First-principles data

[r2SCAN] LaGaGeO5 in Pbam, no. 55: V/N = 12.0 Å³/atom
[r2SCAN] CsNb2Se4 in Pmm2, no. 25: V/N = 28.1 Å³/atom